We ran DFT (r2SCAN) on ordered TaAs0.5P0.5 (space group Imm2, no. 44) (-3% biaxial strain in the (001) plane) and found that its maximum first-shell P–neighbour separation r_max is 2.512 Å and its ε⊥ (normal to the (001) plane) is 3.088 %.

When PdNiGe2 (space group Pmn2_1, no. 31) (-2.4% biaxial strain in the (010) plane, other dimensions held) is calculated with LAK, the calculated E_gap is 0.00 eV.

We ran DFT (PBEsol) on PtPdSe2S2 (space group P21/c) (+0.8% biaxial strain in the (001) plane) and found that its mean atomic volume is 21.2 Å^3/atom.

We ran optB86b-vdW on ordered Sn0.5Ge0.5Se (space group R-3m, no. 166) and found that its mean atomic volume is 24.8 Å^3/atom.

When AgCrTaO4 (space group P4_322, no. 95) is calculated with PBE+U, the maximum local spin moment is 3.710 Bohr magnetons.

We ran PET-OMat-S (machine-learned potential) on K3ScCl6 (space group Fm-3m, no. 225) and found that its mean atomic volume is 32.5 Å^3/atom.

When ScCu3In2O6 (space group C2/m, no. 12) (-0.8% biaxial strain in the (001) plane) is calculated with WC (remark: doubtful), the harmonic mean of the directional hole effective masses is 3.070 m_0.

We ran DFT (LDA) on AlB2-type tantalum diboride (space group P6/mmm, no. 191) (+0.75% biaxial strain in the (0001) plane) and found that its lowest zone-centre optic mode frequency (negative when imaginary) is 412.3 cm-1.

When NaHgBr2 (space group R-3m, no. 166) is calculated with DFT (r2SCAN), the E_f is -0.99 eV atom⁻¹.

When TiSi3O8 (space group P-6m2, no. 187) (P-6m2 order with 30% unlike pairs) is calculated with MACE-MPA-0+D3(BJ) (machine-learned potential), the mean atomic volume is 18.8 Å^3/atom.

When Ge5Si3 (space group P3m1) (at 2 GPa) is calculated with DFT (PBE), the ΔV/V is -2.603 %.

We ran LAK on ordered Sn0.2Si0.3Ge0.5 (space group I-4m2, no. 119) and found that its mean atomic volume is 25.2 Å^3/atom.

We ran optB88-vdW on L21 MnNi2Ge (+3% uniaxial strain along [001], other dimensions held) and found that its magnetization M is 0.95 μB per atom.

When ScIn3Al2N6 (space group Cm, no. 8) is calculated with SCAN, the harmonic mean of the directional hole effective masses is 1.171 m_0.

When LuYAl2O6 (space group R32, no. 155) is calculated with DFT (PBE), the harmonic mean of the directional hole effective masses is 0.890 m_0.

We ran DFT (r2SCAN) on KNaCo4Se4 (space group C2/m, no. 12) (+1.5% biaxial strain in the (001) plane) and found that its DOS within ~0.2 eV of EF is 0.446 states/eV per atom, its spin polarization near the Fermi level is 1.58 % and its maximum local spin moment is 1.974 Bohr magnetons.